Computed values

1. beta-gallium(III) oxide (C2/m, monoclinic), In–Mg defect pair (In_Ga–Mg_Ga), charge +1, spin 1, on the Ga site with 6 O at a mean 2.00 Å and the Ga site with 6 O at a mean 2.00 Å, about C1 symmetry, nucleus: Ga with 6 O at 1.92 to 2.12 Å, 2.12 Å from the atom with the most spin: HSE (remark: the isotropic part lacks core polarization) isotropic ⁶⁹Ga hyperfine coupling a -18.8 MHz, axial ⁶⁹Ga hyperfine coupling b (A∥ = a + 2b) 0.17 MHz
2. 3C-gallium phosphide, Mg–O defect pair (Mg_Ga–O_P), charge -1, Cs symmetry, atom: the defect's Mg, with 1 O and 3 P as neighbours: r²SCAN single-atom (Einstein) wavenumber (stiffest axis, with all other atoms held) 341 cm-1, single-atom (Einstein) wavenumber (middle axis, with all other atoms held) 266 cm-1, single-atom (Einstein) wavenumber (softest axis, with all other atoms held) 247 cm-1